DFT results

Q: What does r2SCAN+rVV10 give for Ga2GeTe4 [#79]?
A: The compression modulus is 26 GPa.

Task: estimate the r²SCAN result for BaPd [#63].
Answer: energy width of the hyperbolic regime 0.00 eV, chroma C* 4, L* 71, colour coordinate a* 0.00, b* value 4 and lowest of the three principal plasma energies 1.42 eV

Task: estimate the r²SCAN result for the (10-10) surface of Hf2AuC [P63/mmc].
Answer: work function φ 3.9 eV

Q: What does B3LYP give for Ag2AlBO4 [#82]?
A: The calculated Eg^dir is 3.20 eV, the calculated SOC-corrected band gap is 2.78 eV, the ρ_calc is 5.88 g/cc and the decomposition energy ΔEd (compound minus competing phases) is 93 meV/atom.

Q: What does r²SCAN give for Pr2MgNiO6 [#159]?
A: The E_form is -2.7 eV/atom.

Task: estimate the r2SCAN+rVV10 result for a (010) slab of alpha-Bi2O3.
Answer: ionization potential 5.2 eV

Q: What does phonons alone in r2SCAN, at 300 K give for HoV6Sn6 [#191]?
A: The mean free path of conduction electrons at 300 K with the r2SCAN meta-GGA is 8.6 nm.

Task: estimate the r2SCAN+rVV10, from the Fermi surface result for RbBiO3 [#221].
Answer: average plasma frequency 2.49 eV

Task: estimate the GGA-PBEsol result for Hf3Ti2SnB8 [P-6m2].
Answer: bulk resistivity at room temperature 10 micro-ohm cm

Task: estimate the r²SCAN result for MgGa3ZrN5 [R3m].
Answer: ρ_calc 5.69 g/cc and cohesion energy 4.96 eV/atom

Q: What does r2SCAN+rVV10 give for PtSnSe [R3]?
A: The calculated band gap is 0.7 eV.

Task: estimate the r²SCAN result for SrMg2P2 [P-3m1].
Answer: ρ_calc 2.84 g/cc, decomposition energy ΔEd (compound minus competing phases) -101 meV/atom and cohesion energy 3.56 eV/atom

Q: What does evGW0 from r2SCAN give for ZrTiTa4O8N4 [P-1]?
A: The Eg^dir (evGW₀) is 3.96 eV.

Q: What does HSE06 with spin-orbit coupling where it matters, at 300 K give for InAsSe3 [#156]?
A: The n-type DOS effective mass md* at the HSE06 level is 0.25 mₑ.

Q: What does G0W0 from r2SCAN, with spin-orbit coupling where it matters, averaged at 300 K, over all directions give for ordered Ga0.875Al0.125Sb0.5As0.5 [#6]?
A: The average hole effective mass (G0W0) is 0.20 mₑ.

Task: estimate the r²SCAN result for YZn10Al2 [#69].
Answer: E_form -0.2 eV/atom

Task: estimate the r²SCAN result for Pa3Tc2RhSn3 [#189].
Answer: net magnetization 0.0 Bohr magnetons per atom

Q: What does r²SCAN give for Sc2O [Pn-3m]?
A: The average volume per atom is 19 A^3/atom.

Q: What does r2SCAN+rVV10 give for HgSe [#62]?
A: The compression modulus is 24 GPa.
Measurements on HgSe (F-43m) find a bulk modulus of 48.3 GPa.

Q: What does r²SCAN give for KCa3N12 [P6/mmm]?
A: The compression modulus is 60 GPa.

Task: estimate the AMSET without the carriers' screening of phonons (r2SCAN's bands fitted to HSE06's, with spin-orbit coupling) result for Y3AlPo6 [#36] (temperature: 900, bands: hse06, carriers: holes, doping: 19).
Answer: μh (AMSET, 900 K) 16 cm²/Vs, hole mobility μh at 900 K along the second-highest-mobility axis (AMSET) 10 cm²/Vs, POP share of the total hole scattering rate at 900 K (pure crystal) 92 %, 1/τ_POP (holes, pure crystal, 900 K) 172.3 per ps, hole mobility at p = 10¹⁹ cm⁻³ and 900 K (AMSET) 15 cm²/Vs and AMSET-predicted p-type electrical conductivity at a carrier density of 10¹⁹ cm⁻³ and T = 900 K 24 S/cm

Task: estimate the r²SCAN result for Ti2NbB6 [#12].
Answer: calculated band gap 0.0 eV

Q: What does r²SCAN give for LaRh3O6 [Cmmm]?
A: The shear modulus G is 70 GPa and the E is 189 GPa.

Q: What does HSE give for Hg4Sn23 [I-43m]?
A: The calculated Eg^dir is 1.24 eV.